DFT results

harmonic transition-state theory on r2SCAN+rVV10//rev-vdW-DF2 predicts that the elementary step CH<sub>3</sub>CH(CH<sub>3</sub>)OH(ad) → CH<sub>3</sub>CH(CH<sub>2</sub>)OH(ad) + H(ad) on acac-modified Ru(0001) (ligand density 2.5 nm⁻²) (1.59 nm² cell, acac: acetylacetonate) (remark: the same calculation in rev-vdW-DF2 missed its lab check on clean surfaces' barriers; may be too fast, as any rise to the separated fragments isn't counted) has a log10 of the forward rate constant in s⁻¹ (200 °C) of 5.4, a log10 of the forward rate constant in s⁻¹ (300 °C) of 6.7 and a log10 of the forward rate constant in s⁻¹ (400 °C) of 7.6.
harmonic transition-state theory on rev-vdW-DF2 gives CH<sub>3</sub>N(CH<sub>3</sub>)CH<sub>2</sub>CH* dissociation to CH<sub>3</sub>N(CH<sub>3</sub>)CHCH* + H* on the CoSi<sub>2</sub>(110) surface exposing both Co and Si (remark: this method missed its lab check on barriers) a log10 of the forward rate constant in s⁻¹ (200 °C) of 6.6, a log10 of the forward rate constant in s⁻¹ (300 °C) of 7.8, a log10 of the forward rate constant in s⁻¹ (400 °C) of 8.6 and a log10 of the backward rate constant in s⁻¹ (300 °C, per site at unit coverages) of 6.7.
harmonic transition-state theory on rev-vdW-DF2 predicts that the surface step Al(C<sub>2</sub>H<sub>5</sub>)<sub>3</sub>* + CuI* → Al(C<sub>2</sub>H<sub>5</sub>)<sub>3</sub>I* + Cu* on the Al/Cu-terminated (101) surface of θ-CuAl<sub>2</sub> (remark: this method missed its lab check on barriers; only an estimate, as no saddle converged) has a log10 of the forward rate constant in s⁻¹ (200 °C, per site at unit coverages) of -0.8, a log10 of the forward rate constant in s⁻¹ (300 °C, per site at unit coverages) of 1.4, a log10 of the forward rate constant in s⁻¹ (400 °C, per site at unit coverages) of 2.9 and a log10 of the backward rate constant in s⁻¹ (300 °C, per site at unit coverages) of 4.0.
harmonic transition-state theory on r2SCAN+rVV10//rev-vdW-DF2 gives the reaction IrF6* + B* → IrF5* + BF* on Ir(111) precovered with 21.3 B per nm² (1.03 nm² cell) (remark: the same calculation in rev-vdW-DF2 missed its lab check on clean surfaces' barriers; the surface itself rearranges; an adsorbed state may be short-lived; the search may have missed a lower arrangement of the layer; the barrier may be too low, as DFT didn't follow the whole path; only an estimate, as no saddle converged; may be too fast, as any rise to the separated fragments isn't counted) a log10 of the forward rate constant in s⁻¹ (200 °C, per site at unit coverages) of -0.8, a log10 of the forward rate constant in s⁻¹ (300 °C, per site at unit coverages) of 1.5 and a log10 of the forward rate constant in s⁻¹ (400 °C, per site at unit coverages) of 3.1.
harmonic transition-state theory on optB88-vdW//rev-vdW-DF2 gives the elementary step HCOO* + * → HCO* + O* on Rh(100) (remark: the same calculation in rev-vdW-DF2 missed its lab check on barriers) a log10 of the forward rate constant in s⁻¹ (200 °C) of 2.9, a log10 of the forward rate constant in s⁻¹ (300 °C) of 4.5, a log10 of the forward rate constant in s⁻¹ (400 °C) of 5.7 and a log10 of the backward rate constant in s⁻¹ (300 °C, per site at unit coverages) of 4.8.
harmonic transition-state theory on optB88-vdW//rev-vdW-DF2 gives CH<sub>3</sub>CH(a) → CH<sub>3</sub>C(a) + H(a) on the Al-terminated (10-11) face of Ni<sub>2</sub>Al<sub>3</sub> (remark: the same calculation in rev-vdW-DF2 missed its lab check on barriers) a log10 of the forward rate constant in s⁻¹ (200 °C) of -0.2, a log10 of the forward rate constant in s⁻¹ (300 °C) of 2.2, a log10 of the forward rate constant in s⁻¹ (400 °C) of 3.9 and a log10 of the backward rate constant in s⁻¹ (300 °C, per site at unit coverages) of -3.3.
harmonic transition-state theory on optB88-vdW//rev-vdW-DF2 predicts that the reaction Ni(tmeda)Cl* → Ni(tmeda)* + Cl* on Ni(111) (tmeda: tetramethylethylenediamine) (remark: the same calculation in rev-vdW-DF2 missed its lab check on barriers) has a log10 of the forward rate constant in s⁻¹ (200 °C) of 12.1, a log10 of the forward rate constant in s⁻¹ (300 °C) of 12.1, a log10 of the forward rate constant in s⁻¹ (400 °C) of 12.2 and a log10 of the backward rate constant in s⁻¹ (300 °C, per site at unit coverages) of 10.8.
harmonic transition-state theory on optB88-vdW//rev-vdW-DF2 predicts that the reaction Ru(EtCp)2* + H* → Ru(EtCp)* + EtCpH* on Al-terminated RuAl(100) precovered with 13.6 H per nm² (1.61 nm² cell, EtCpH: 1-ethylcyclopentadiene) (remark: the same calculation in rev-vdW-DF2 missed its lab check on clean surfaces' barriers; only an estimate, as no saddle converged; may be too fast, as any rise to the separated fragments isn't counted) has a log10 of the forward rate constant in s⁻¹ (200 °C, per site at unit coverages) of -5.2, a log10 of the forward rate constant in s⁻¹ (300 °C, per site at unit coverages) of -2.2 and a log10 of the forward rate constant in s⁻¹ (400 °C, per site at unit coverages) of -0.1.
harmonic transition-state theory on r2SCAN+rVV10//rev-vdW-DF2 predicts that the elementary step BI<sub>3</sub>* + * → BI<sub>2</sub>* + I* on Mo(321) (remark: the same calculation in rev-vdW-DF2 missed its lab check on barriers; an adsorbate has partly split; the saddle is mainly another motion than the bond's breaking; a reactant or product has no intact minimum; further bonds break past the saddle) has a log10 of the forward rate constant in s⁻¹ (200 °C) of 10.1, a log10 of the forward rate constant in s⁻¹ (300 °C) of 10.5 and a log10 of the forward rate constant in s⁻¹ (400 °C) of 10.8.
harmonic transition-state theory on rev-vdW-DF2 predicts that the reaction SiH3N(CH3)2* → SiH2N(CH3)2* + H* on Si-terminated C54-TiSi2(111) precovered with 3.9 (Cp) per nm² (supercell area of 1.82 nm²) (remark: this method missed its lab check on clean surfaces' barriers; it may split as it lands; the layer has a lower arrangement that the search missed; getting through the layer probably has a higher barrier; may be too fast, as any rise to the separated fragments isn't counted) has a log10 of the forward rate constant in s⁻¹ (200 °C) of 4.0, a log10 of the forward rate constant in s⁻¹ (300 °C) of 5.0 and a log10 of the forward rate constant in s⁻¹ (400 °C) of 5.8.
harmonic transition-state theory on optB88-vdW//rev-vdW-DF2 gives the hexagonal MoSi<sub>2</sub>(10-11) surface reaction MoO(OH)(ad) + H(ad) → MoO(ad) + H<sub>2</sub>O(ad) (Si termination) (remark: the same calculation in rev-vdW-DF2 missed its lab check on barriers; the saddle is only one stage's, and another may be higher; the barrier may be far too high, as the path may not begin at the reactant's lowest pose; DFT didn't follow the whole path) a log10 of the forward rate constant in s⁻¹ (200 °C, per site at unit coverages) of -8.0, a log10 of the forward rate constant in s⁻¹ (300 °C, per site at unit coverages) of -4.2, a log10 of the forward rate constant in s⁻¹ (400 °C, per site at unit coverages) of -1.6 and a log10 of the backward rate constant in s⁻¹ (300 °C, per site at unit coverages) of 8.8.
harmonic transition-state theory on optB88-vdW//rev-vdW-DF2 predicts that the SiF<sub>3</sub>CH<sub>3</sub>* → SiF<sub>2</sub>CH<sub>3</sub>* + F* elementary reaction on Si-terminated ZrSi<sub>2</sub> ((021) facet, axes c < a < b) (remark: the same calculation in rev-vdW-DF2 missed its lab check on barriers; DFT didn't follow the whole path) has a log10 of the forward rate constant in s⁻¹ (200 °C) of 7.1, a log10 of the forward rate constant in s⁻¹ (300 °C) of 7.9, a log10 of the forward rate constant in s⁻¹ (400 °C) of 8.4, a log10 of the backward rate constant in s⁻¹ (300 °C, per site at unit coverages) of 3.2 and a log10 of the reaction probability per collision from the gas (300 °C) of -4.6.
harmonic transition-state theory on RPBE//rev-vdW-DF2 gives the reaction CH3* → CH2* + H* on Si-terminated Mo5Si3(110) (remark: the barrier may be too low, as DFT didn't follow the whole path) a log10 of the forward rate constant in s⁻¹ (200 °C) of 4.3, a log10 of the forward rate constant in s⁻¹ (300 °C) of 5.9, a log10 of the forward rate constant in s⁻¹ (400 °C) of 6.9 and a log10 of the backward rate constant in s⁻¹ (300 °C, per site at unit coverages) of 4.6.
harmonic transition-state theory on r2SCAN+rVV10//rev-vdW-DF2 predicts that the reaction HfH(cyclo[CCHCHCHCH])Cl* → HfH(cyclo[CCHCHCHCH])* + Cl* on Hf/N-terminated HfN(100) (remark: the same calculation in rev-vdW-DF2 missed its lab check on barriers) has a log10 of the forward rate constant in s⁻¹ (200 °C) of 2.4, a log10 of the forward rate constant in s⁻¹ (300 °C) of 4.2, a log10 of the forward rate constant in s⁻¹ (400 °C) of 5.5 and a log10 of the backward rate constant in s⁻¹ (300 °C, per site at unit coverages) of 8.7.
harmonic transition-state theory on RPBE//rev-vdW-DF2 predicts that the reaction Al(CH3)* → Al* + CH3* on Al/Ir-terminated IrAl(110) precovered with 9.8 Al per nm² (supercell area of 1.02 nm²) (remark: an adsorbed state may be short-lived; the search may have missed a lower arrangement of the layer) has a log10 of the forward rate constant in s⁻¹ (200 °C) of 8.5, a log10 of the forward rate constant in s⁻¹ (300 °C) of 9.2 and a log10 of the forward rate constant in s⁻¹ (400 °C) of 9.7.
harmonic transition-state theory on rev-vdW-DF2 predicts that the reaction Ni(CH3N(CH3)CH2CHN(CH3)CH3)Cl2* → NiCl2* + CH3N(CH3)CH2CHN(CH3)CH3* on Al/Ni-terminated NiAl(110) (remark: this method missed its lab check on barriers) has a log10 of the forward rate constant in s⁻¹ (200 °C) of 10.6, a log10 of the forward rate constant in s⁻¹ (300 °C) of 11.2, a log10 of the forward rate constant in s⁻¹ (400 °C) of 11.6 and a log10 of the backward rate constant in s⁻¹ (300 °C, per site at unit coverages) of 9.9.
harmonic transition-state theory on RPBE//rev-vdW-DF2 predicts that the reaction AlCpCl* → AlCl* + (Cp)* on Al-terminated D023-ZrAl3(110) has a log10 of the forward rate constant in s⁻¹ (200 °C) of 9.3, a log10 of the forward rate constant in s⁻¹ (300 °C) of 9.8, a log10 of the forward rate constant in s⁻¹ (400 °C) of 10.2 and a log10 of the backward rate constant in s⁻¹ (300 °C, per site at unit coverages) of 10.1.
harmonic transition-state theory on rev-vdW-DF2 gives the reaction Ni(iPr-amd)2* → Ni(CH3CH(CH2)NC(CH3)NCH(CH3)CH3)(iPr-amd)* + H* on Ni/Si-terminated NiSi(010) (axes b < a < c) (iPr-amd: N,N'-diisopropylacetamidinate) (remark: this method missed its lab check on barriers; the surface itself rearranges) a log10 of the forward rate constant in s⁻¹ (200 °C) of 1.6, a log10 of the forward rate constant in s⁻¹ (300 °C) of 3.5, a log10 of the forward rate constant in s⁻¹ (400 °C) of 4.8, a log10 of the backward rate constant in s⁻¹ (300 °C, per site at unit coverages) of -9.8 and a log10 of the reaction probability per collision from the gas (300 °C) of 0.0.